F diffusion along the Σ3 (111)[1-10] symmetric tilt grain boundary in fcc Cu by DFT (PBEsol) (remark: the same calculation in r2SCAN missed its lab check) → segregation energy from its most stable site in bulk Cu (negative if bound) 0.01 eV